Calculated properties

aqueous SiH(OH)2-GeH3 + HF reaction (Si–Ge cleavage, SiGe cluster model), 3 additional explicit water molecules, 1 M etchant, associative mechanism; PBE0-D3(BJ)/SMD//B3LYP-D4 (remark: this method missed its lab check); Gibbs free energy of the reactant complex relative to the separated reactants at 25 °C: 14.7 kJ mol⁻¹; free energy of TS1 with respect to the isolated reactants at 25 °C (Si–F formation with 2 H transfers): 51.8 kJ mol⁻¹; G_rel of the 1st intermediate (adduct, T = 25 °C, referenced to separated reactants): 47.3 kJ mol⁻¹; Gibbs energy of the Si–Ge cleavage transition state (TS2) at 25 °C measured from the reactants at infinite separation: 56.2 kJ mol⁻¹; Gibbs free energy of the second intermediate (bond cleaved, new group on the central atom) relative to the separated reactants at 25 °C: 31.9 kJ mol⁻¹; Gibbs free energy of the product complex relative to the separated reactants at 25 °C: -88.9 kJ mol⁻¹
the aqueous cleavage of the Si-Si bond of SiH2(SiH3)-SiH3 (a cluster model of silicon) by two HF, 3 further explicit waters, etchant at 1 mol/L, its parts already together, direct path with no adduct; PBE0-D3(BJ)/SMD//B3LYP-D4 (remark: this method missed its lab check); Gibbs free energy of the reactant complex relative to the separated reactants at 25 °C: 29.1 kJ mol⁻¹; Gibbs free energy of the transition state (Si–F formation, Si–Si cleavage and 5 H transfers) relative to the separated reactants at 25 °C: 126.0 kJ mol⁻¹; Gibbs free energy of the product complex relative to the separated reactants at 25 °C: -22.5 kJ mol⁻¹
aqueous cleavage of the Si-C bond of Si(OH)3-C≡CH (a cluster model of a low-k film, as made or after a plasma) by OH⁻, 3 additional explicit water molecules, 1 M etchant, associative mechanism; PBE0-D3(BJ)/SMD//B3LYP-D4 (remark: this method missed its lab check); Gibbs free energy of the reactant complex relative to the separated reactants at 25 °C: -24.0 kJ mol⁻¹; Gibbs free energy of the first transition state (Si-O bond formation and H transfer) relative to the separated reactants at 25 °C: 40.1 kJ mol⁻¹; ΔG(separated reactants → intermediate adduct) at 25 °C: 3.6 kJ mol⁻¹; Gibbs free energy of TS2 (Si–C bond cleavage with H transfer) relative to the separated reactants at 25 °C: 25.1 kJ mol⁻¹; Gibbs free energy of the product complex relative to the separated reactants at 25 °C: -60.8 kJ mol⁻¹
cleavage of the Si–O bond by aqueous H2F3⁻ in the Si(OSiH3)(OH)2-OSiH3 cluster model of SiO2, 3 additional explicit water molecules, 1 M etchant, associative mechanism; PBE0-D3(BJ)/SMD//B3LYP-D4 (remark: this method missed its lab check); Gibbs free energy of the reactant complex relative to the separated reactants at 25 °C: 8.1 kJ mol⁻¹; Gibbs energy of activation Δ‡G for TS1 measured from the isolated reactants (formation of the Si-F bond, 25 °C): 57.6 kJ mol⁻¹; ΔG(separated reactants → intermediate adduct) at 25 °C: 33.4 kJ mol⁻¹; Gibbs energy change from the separated reactants to transition state 2 (Si–O bond scission accompanied by 2 hydrogen transfers) at 25 °C: 42.5 kJ mol⁻¹; Gibbs free energy of the product complex relative to the separated reactants at 25 °C: 8.9 kJ mol⁻¹
the aqueous cleavage of the Si-O bond of Si(OSiH3)(OH)2-OSiH3 (a cluster model of SiO2) by HF, 3 further explicit waters, etchant at 1 mol/L, associative path; r²SCAN-D4/SMD//B3LYP-D4 (remark: this method missed its lab check); Gibbs free energy of the reactant complex relative to the separated reactants at 25 °C: 9.0 kJ mol⁻¹; free energy of TS1 with respect to the isolated reactants at 25 °C (Si–F formation with 2 H transfers): 48.2 kJ mol⁻¹; G_rel of the 1st intermediate (adduct, T = 25 °C, referenced to separated reactants): 35.5 kJ mol⁻¹; ΔG(separated reactants → adduct Int2) at 25 °C: 39.9 kJ mol⁻¹; ΔG(separated reactants → Si-O cleavage TS3) at 25 °C: 43.7 kJ mol⁻¹; Gibbs free energy of the product complex relative to the separated reactants at 25 °C: 8.5 kJ mol⁻¹
wet-chemical oxidation of the Si-C bond in a SiOCH low-k dielectric (SiF3-CH3 cluster) by aqueous H2O2, microsolvated by 3 additional H2O, c(etchant) = 1 mol/L, oxidation in multiple steps; LC-ωPBE-D3(BJ)/SMD//B3LYP-D4 (remark: this method missed its lab check); Gibbs free energy of the reactant complex relative to the separated reactants at 25 °C: 32.0 kJ mol⁻¹; ΔG(separated reactants → intermediate adduct) at 25 °C: 54.5 kJ mol⁻¹; Gibbs energy of the second transition state relative to the separated reactants (C-O forms, Si-C breaks and O-O breaks, 25 °C): 163.1 kJ/mol; Gibbs free energy of the product complex relative to the separated reactants at 25 °C: -311.3 kJ mol⁻¹
water attack facilitated by H3PO4(aq) on the SiN_x model cluster Si(NH2)2(OH)-NH2 with rupture of the Si–N bond, 3 additional explicit water molecules, 1 M etchant, associative mechanism; PBE0-D3(BJ)/SMD//B3LYP-D4 (remark: this method missed its lab check); Gibbs free energy of the reactant complex relative to the separated reactants at 25 °C: -24.6 kJ mol⁻¹; Gibbs energy of activation Δ‡G for TS1 measured from the isolated reactants (formation of the Si-O bond, 25 °C): 2.0 kJ mol⁻¹; G_rel of the 1st intermediate (adduct, T = 25 °C, referenced to separated reactants): -18.1 kJ mol⁻¹; ΔG(separated reactants → adduct Int2) at 25 °C: -75.8 kJ mol⁻¹; ΔG(separated reactants → Si-N cleavage TS3) at 25 °C: -40.2 kJ mol⁻¹; Gibbs free energy of the product complex relative to the separated reactants at 25 °C: -120.2 kJ mol⁻¹
aqueous cleavage of the In-O bond of In(OH)2(H2O)-OSn(OH)3 (a cluster model of an oxide of In, Ga, Zn or Sn, such as IGZO or ITO) by F⁻, 3 additional explicit water molecules, 1 M etchant, pathway in which the metal first binds the incoming group; r²SCAN-D4/SMD//B3LYP-D4 (remark: this method missed its lab check; includes the metal's uptake of water; the metal may hold too few waters; forms with a further bridge, which can be much lower, were left out); Gibbs free energy of the reactant complex relative to the separated reactants at 25 °C: -97.4 kJ mol⁻¹; Gibbs energy of activation Δ‡G for TS1 measured from the isolated reactants (formation of the In-F bond, 25 °C): -71.6 kJ mol⁻¹; Gibbs free energy change from the separated reactants to the bond-intact intermediate bearing a new non-water ligand on the metal center at 25 °C: -110.7 kJ mol⁻¹; Gibbs energy of the In–O cleavage transition state (TS2) at 25 °C measured from the reactants at infinite separation: -76.8 kJ mol⁻¹; Gibbs free energy of the product complex relative to the separated reactants at 25 °C: -89.1 kJ mol⁻¹
aqueous Si-N acid hydrolysis of Si(OH)3-N(SiH3)2 (SiN cluster model) with H3O⁺, 3 additional explicit water molecules, 1 M etchant, associative mechanism; ωB97M-V/C-PCM//B3LYP-D4 (remark: this method missed its lab check); Gibbs free energy of the reactant complex relative to the separated reactants at 25 °C: 29.4 kJ mol⁻¹; Gibbs energy of activation Δ‡G for TS1 measured from the isolated reactants (formation of the Si-O bond, 25 °C): 56.0 kJ mol⁻¹; ΔG(separated reactants → intermediate adduct) at 25 °C: 49.5 kJ mol⁻¹; free energy of the second transition state (Si–N bond breaking and hydrogen transfer) with respect to the isolated reactants at 25 °C: 53.1 kJ mol⁻¹; Gibbs free energy of the product complex relative to the separated reactants at 25 °C: -4.9 kJ mol⁻¹
reaction in water in which ethaneperoxoic acid oxidizes the germanium cluster model Ge(GeH3)2(OH)-H at its Ge–H bond, one-step oxidation, [etchant] = 1 M, 3 extra explicit H2O; LC-ωPBE-D3(BJ)/SMD//B3LYP-D4 (remark: this method missed its lab check); Gibbs free energy of the reactant complex relative to the separated reactants at 25 °C: 10.7 kJ mol⁻¹; G(TS) − G(separated reactants) at 25 °C for forming Ge-O and H-O while breaking Ge-H and O-O: 133.0 kJ mol⁻¹; Gibbs free energy of the product complex relative to the separated reactants at 25 °C: -371.3 kJ mol⁻¹
wet-etch step in which aqueous F⁻ breaks the Si-Cl bond of Si(SiH3)3-Cl (a model cluster for silicon previously etched with a halogen), 1 further explicit water, etchant at 1 mol/L, associative path; r²SCAN-D4/SMD//B3LYP-D4 (remark: this method missed its lab check; with so few waters the separated reactants lie too high, so the etchant seems too reactive); Gibbs free energy of the reactant complex relative to the separated reactants at 25 °C: 19.0 kJ mol⁻¹; ΔG(separated reactants → intermediate adduct) at 25 °C: -61.0 kJ mol⁻¹; Gibbs free energy of the product complex relative to the separated reactants at 25 °C: -66.8 kJ mol⁻¹
the aqueous cleavage of the Si-O bond of Si(OH)3-OTi(OH)3 (a cluster model of a silicate of Ti) by acid hydrolysis with H3O⁺, 3 further explicit waters, etchant at 1 mol/L, associative path; ωB97M-V/SMD//B3LYP-D4 (remark: this method missed its lab check; includes the metal's uptake of water; the metal may hold too few waters; forms with a further bridge, which can be much lower, were left out); Gibbs free energy of the reactant complex relative to the separated reactants at 25 °C: 19.9 kJ mol⁻¹; Gibbs energy of activation Δ‡G for TS1 measured from the isolated reactants (formation of the Si-O bond, 25 °C): 65.5 kJ mol⁻¹; G_rel of the 1st intermediate (adduct, T = 25 °C, referenced to separated reactants): 44.5 kJ mol⁻¹; ΔG(separated reactants → adduct Int2) at 25 °C: 61.3 kJ mol⁻¹; ΔG(separated reactants → Si-O cleavage TS3) at 25 °C: 63.5 kJ mol⁻¹; Gibbs free energy of the product complex relative to the separated reactants at 25 °C: 26.6 kJ mol⁻¹
the aqueous cleavage of the Si-O bond of Si(OH)3-OSiF3 (a cluster model of SiO2) by H3PO4, 3 further explicit waters, etchant at 1 mol/L, associative path; r²SCAN-D4/SMD//B3LYP-D4 (remark: this method missed its lab check); Gibbs free energy of the reactant complex relative to the separated reactants at 25 °C: 7.6 kJ mol⁻¹; Gibbs energy of activation Δ‡G for TS1 measured from the isolated reactants (formation of the Si-O bond, 25 °C): 48.1 kJ mol⁻¹; ΔG(separated reactants → intermediate adduct) at 25 °C: 27.3 kJ mol⁻¹; free energy of the second transition state (Si–O bond breaking and hydrogen transfer) with respect to the isolated reactants at 25 °C: 60.4 kJ mol⁻¹; Gibbs free energy of the product complex relative to the separated reactants at 25 °C: 13.4 kJ mol⁻¹
aqueous cleavage of the Si-O bond of Si(OH)3-OH by F⁻ with NH4⁺, with 3 extra water molecules treated explicitly, 1 mol L⁻¹ preassembled etchant, via an associative pathway; DLPNO-CCSD(T)/CBS//B3LYP-D4 plus ωB97M-V/SMD solvation (remark: this method missed its lab check); Gibbs free energy of the reactant complex relative to the separated reactants at 25 °C: 15.5 kJ mol⁻¹; Gibbs energy of activation Δ‡G for TS1 measured from the isolated reactants (formation of the Si-F bond, 25 °C): 50.3 kJ mol⁻¹; ΔG(separated reactants → intermediate adduct) at 25 °C: 26.7 kJ mol⁻¹; free energy of the second transition state (Si–O bond breaking and hydrogen transfer) with respect to the isolated reactants at 25 °C: 52.0 kJ mol⁻¹; Gibbs free energy of the product complex relative to the separated reactants at 25 °C: 26.4 kJ mol⁻¹
water-induced Si–O bond rupture in a low-κ organosilicate modeled as a Si(CH3)2(OH)-OSi(OH)3 cluster in aqueous solution, microsolvated by 3 additional waters, in pure water, associative channel; ωB97M-V/SMD//B3LYP-D4 (remark: this method missed its lab check); Gibbs free energy of the reactant complex relative to the separated reactants at 25 °C: 3.8 kJ mol⁻¹; G_rel of the 1st intermediate (adduct, T = 25 °C, referenced to separated reactants): 120.8 kJ mol⁻¹; ΔG(separated reactants → adduct Int2) at 25 °C: 109.6 kJ mol⁻¹; free-energy change from the separated reactants to the third transition state at 25 °C (breaking of the Si-O bond and transfer of 3 H): 129.5 kJ mol⁻¹; Gibbs free energy of the product complex relative to the separated reactants at 25 °C: 18.4 kJ mol⁻¹
cleavage of the B–O bond of [B(OH)F2-OSiH3]⁻ (a cluster model for borosilicate glass) by HF2⁻ in water, microsolvated by 3 additional H2O, c(etchant) = 1 mol/L, dissociative path; ωB97M-V/C-PCM//B3LYP-D4 (remark: this method missed its lab check; continuum solvation is poor at so high a charge); Gibbs free energy of the reactant complex relative to the separated reactants at 25 °C: 24.3 kJ mol⁻¹; ΔG(separated reactants → intermediate) for bond cleavage without replacement at 25 °C: 91.6 kJ mol⁻¹; Gibbs free energy of the product complex relative to the separated reactants at 25 °C: 18.6 kJ mol⁻¹